Calculated properties

Compound; Case; Theory; Remark; Total electron-impact ionization cross section at 100 eV [Å²]; Total electron-impact ionization cross section at 200 eV [Å²]; Total electron-impact ionization cross section at 500 eV [Å²]; Total electron-impact ionization cross section at 1000 eV [Å²]
gaseous ZrOCl2; name: dichlorooxozirconium; binary-encounter-Bethe (BEB) theory on Hartree-Fock orbitals with an ωB97M-V threshold; "not checked against measurements; Hartree-Fock's electronic state may differ from DFT's"; 11.1; 8.90; 5.26; 3.20
gaseous C2F5Br; name: bromopentafluoroethane; binary-encounter-Bethe (BEB) theory on Hartree-Fock orbitals with an ωB97M-V threshold; not checked against measurements; 10.5; 9.42; 6.13; 3.88
gaseous Al(nBu)Cl2; name: butyldichloroaluminium; binary-encounter-Bethe (BEB) theory on Hartree-Fock orbitals with an ωB97M-V threshold; not checked against measurements; 18.3; 14.3; 8.23; 4.95
gaseous TaF4(OiPr); name: tetrafluoro(isopropoxo)tantalum; binary-encounter-Bethe (BEB) theory on Hartree-Fock orbitals with an ωB97M-V threshold; "not checked against measurements; Hartree-Fock's electronic state may differ from DFT's"; 15.3; 13.5; 8.62; 5.41
gaseous RuO2F2; name: difluorodioxoruthenium; binary-encounter-Bethe (BEB) theory on Hartree-Fock orbitals with an ωB97M-V threshold; "not checked against measurements; its ionization threshold is unsure; Hartree-Fock's electronic state may differ from DFT's"; 7.78; 7.21; 4.79; 3.06
gaseous OsF4; name: osmium tetrafluoride; binary-encounter-Bethe (BEB) theory on Hartree-Fock orbitals with an ωB97M-V threshold; "not checked against measurements; Hartree-Fock's electronic state may differ from DFT's; a ground state's spin is unsure"; 7.45; 7.04; 4.75; 3.05
gaseous BH2(OSiMe3); name: (trimethylsiloxy)borane; binary-encounter-Bethe (BEB) theory on Hartree-Fock orbitals with an ωB97M-V threshold; not checked against measurements; 14.8; 11.7; 6.87; 4.16
gaseous TaCl4Br; name: bromotetrachlorotantalum; binary-encounter-Bethe (BEB) theory on Hartree-Fock orbitals with an ωB97M-V threshold; "not checked against measurements; Hartree-Fock's electronic state may differ from DFT's"; 18.2; 14.2; 8.17; 4.92